First-principles data

CuAlGaO4 (Imma) / PBEsol / bulk modulus B0: 187 GPa
YSc3Al4Ge4 (Cm) / r²SCAN / N(E) within ~0.4 eV of EF: 0.307 states/eV per atom / highest Γ-point phonon frequency of the simulation cell: 350.6 1/cm / mixing energy relative to ScAlGe and YAlGe in the Cmcm structure: 11.72 meV/atom
BaYBS4 (C2/m) / SevenNet-0 (machine-learned potential) / bulk modulus B0: 42 GPa
Ti2InAlC (P4/mmm) / r²SCAN / mass density: 5.615 g/cm³ / average nearest-neighbour interatomic distance: 2.248 Å / cell parameter a: 4.285 Å / unit-cell edge length c: 4.019 Å / ⟨d⟩ from the Ti site to its 2 NNs: 2.143 Å
Mg4Cd3O7 (I4/mmm) / r²SCAN / enthalpy of formation: -2.19 eV/atom
CuAgHgI4 (I-4) / GFN1-xTB (tight binding) / hole eff. mass (directional harmonic avg.): 1.413 m_0 / Voigt–Reuss–Hill shear modulus: 8.50 GPa / VRH Young's modulus: 21.16 GPa / highest Γ-point phonon frequency of the simulation cell: 180.2 1/cm / mixing energy relative to Ag2HgI4 and Cu2HgI4 in the I-42m structure: -4.167 meV/atom / ν (Hill average): 0.244
Sc2GeO5 (Cmc21) / HSE06 / enthalpy of formation: -2.91 eV/atom
Ga3Al2N4P (Cm) / r²SCAN / average volume per atom: 12.4 Å^3/atom
Ca5VO6 (C2/m), -1% uniaxial strain parallel to [010] / HSE06 (remark: not the ground state; without LO-TO splitting) / highest Γ-point phonon frequency: 500 1/cm
InScAl2Sb4 (I-4), in the unit cell of InGaAl2Sb4 / LAK / theoretical Eg^dir: 1.540 eV
Hf3TaNi2 (Fmm2) / PBEsol / average volume per atom: 16.6 Å^3/atom
Zr5Zn (P-62m) / PBEsol / lowest Γ-point phonon frequency excluding acoustic modes (imaginary reported as negative): 65.53 1/cm
Cu2Ag2Al (I4/mmm) / LDA+SOC / N(E) within ~0.2 eV of EF: 0.254 states/eV per atom
NaK3S2 (P-4m2) / PBEsol / average volume per atom: 30.3 Å^3/atom
Ga2AlAs3 (P3m1) / r²SCAN (remark: doubtful: two programs disagree under PBEsol) / lattice thermal conductivity κL along c at 300 K: 31.50 W/mK
RbCdAsBr3Cl3 (P1), in the unit cell of RbCdSbBr3Cl3 / r²SCAN (remark: without LO-TO splitting) / highest Γ-point phonon frequency: 224 1/cm
Sc2Si3 (Imm2), on the lattice of Y2Si3 / r²SCAN / average nearest-neighbour interatomic distance: 2.588 Å / avg. 1NN shell distance (Sc site): 3.014 Å
Hf4RhIn (P4/mmm) / rev-vdW-DF2 / average volume per atom: 20.5 Å^3/atom
NaBe4As3 (R-3m) / HSE06 / theoretical Eg: 1.19 eV
ZrSnO4 (P212121) / PBEsol / average volume per atom: 11.1 Å^3/atom
Sn2TiTe6 (P-3m1) / rVV10 / bulk modulus B0: 32 GPa
Ga2Te3 (P21/m) / revTPSS (remark: doubtful: it includes the strain energy of another functional's geometry) / enthalpy of formation: -0.23 eV/atom; vs measured: Ga2Te3 (F-43m): formation enthalpy = -199 kJ/mol (298 K, calorimetry)
PtCo2Pd (P4mm), in the unit cell of FeCo2Pd / PET-OMat-S (machine-learned potential) (remark: without LO-TO splitting) / highest Γ-point phonon frequency: 293 1/cm
Mg4ZnCdSe6 (C2/m) / r²SCAN (remark: doubtful) / electron effective mass: 0.28 m_0
CoBi2O6 (P-31m) / PET-OMat-S (machine-learned potential) (remark: without LO-TO splitting) / highest Γ-point phonon frequency: 526 1/cm
PbMg4S3Se2 (C2/m) / PBEsol / enthalpy of formation: -1.18 eV/atom
Cd6SeS3Te2 (C2) / SevenNet-l3i5+D3(BJ) (machine-learned potential) / average volume per atom: 28.7 Å^3/atom
2H-WSe2, [11-20], [0001] shear strain component = +3% / PET-OMAD-S+D3(BJ) (machine-learned potential) / strain energy Es: 1.427 meV/atom / shear component of the stress tensor: 0.775 GPa
Co2IrAl3 (P4/mmm) / r²SCAN / enthalpy of formation: -0.71 eV/atom
ScAgCuZn (F-43m) / PBEsol / Debye temperature from elastic constants: 241.7 K
HfSn2Se6 (R-3) / rev-vdW-DF2 / average volume per atom: 26.5 Å^3/atom
In2GaAl2As5 (Imm2) / PET-MAD-S 1.6+D3(BJ) (machine-learned potential) / average volume per atom: 24.6 Å^3/atom